Formula; Space group; Method; Result
Ca3Al2Si2 (calcium aluminum silicide); Immm; r²SCAN; "λep⟨(ħω)²⟩ with the r²SCAN functional 140 meV²; ωln 20.0 meV"
HoPt3; Pm-3m; r²SCAN; "λep⟨(ħω)²⟩ with the r²SCAN functional 45 meV²; α²F-weighted log-average phonon energy from r2SCAN 11.3 meV; clean-limit depairing current density 0.00 MA/cm²"
Ho6BeS5 (holmium beryllium sulfide); C2/m; r²SCAN; "λep⟨(ħω)²⟩ with the r²SCAN functional 214 meV²; ωln 17.8 meV"
KAgCd; Imma; r²SCAN; "λep⟨(ħω)²⟩ with the r²SCAN functional 20 meV²; α²F-weighted log-average phonon energy from r2SCAN 6.6 meV"
Hf-Ti-Al compound HfTi2Al5; I4/mmm; r²SCAN; "λep⟨(ħω)²⟩ with the r²SCAN functional 269 meV²; α²F-weighted log-average phonon energy from r2SCAN 25.8 meV"
Nb-Tc-Al compound NbTcAl; P4/nmm; r²SCAN; "λep⟨(ħω)²⟩ with the r²SCAN functional 125 meV²; α²F-weighted log-average phonon energy from r2SCAN 21.7 meV"